Computed values

r2SCAN+rVV10 run on triclinic C22H24CuN4O4 in P-1 finished: ⟨q_Bader⟩(N) = -1.34 e, ⟨q_Bader⟩(H) = 0.08 e, ⟨q_Bader⟩(Cu) = 1.16 e, ⟨q_Bader⟩(C) = 0.33 e, ⟨q_Bader⟩(O) = -1.25 e
r²SCAN run on monoclinic Ba2CaMoO6 in C2/m finished: energy spacing of the two uppermost valence bands = 0.00 eV
r²SCAN run on hexagonal TiPdZn in P6_3/mmc finished: V/N = 14.7 Å3/atom
r²SCAN run on ScAgSn2 in P4/mmm finished: electric field gradient Vzz at Sc = -0.17 ×10²¹ V/m², quadrupole asymmetry parameter for scandium = 0.00, magnitude of CQ(Sc) = 0.922 MHz, highest NQR transition frequency for Sc = 0.198 MHz, electric field gradient Vzz at Ag = 1.75 ×10²¹ V/m², quadrupole asymmetry parameter for silver = 0.00
r²SCAN run on orthorhombic Sc3AsO7 in C222_1 finished: Pugh's ratio B/G = 1.73, longitudinal wave speed cL = 8.54 km s⁻¹, shear-wave speed cs = 4.88 km s⁻¹, vm = 5.42 km s⁻¹, Debye temperature TD = 733 K, minimum lattice contribution to the thermal conductivity = 2.1 W/(m·K)
r2SCAN+rVV10 run on C15H17FN2O2 in P-1 finished: effective mass of holes at an angle of 12° to [01−1] = 10 mₑ, effective mass of holes at an angle of 14° to [011] = 22 mₑ, effective mass of holes at 18° to the bc-plane normal = 42 mₑ
r²SCAN run on trigonal Sr3Mg2Au4Ga2 in P-3m1 finished: visible light transmittance of a 10 nm film = 30 %, spectral extent of optical hyperbolicity = 0.00 eV, mean imaginary part of the interband dielectric function from 800 to 2500 nm = 28
r²SCAN run on monoclinic CdAl2GeO6 in C2/c finished: energy spacing of the two uppermost valence bands = 0.00 eV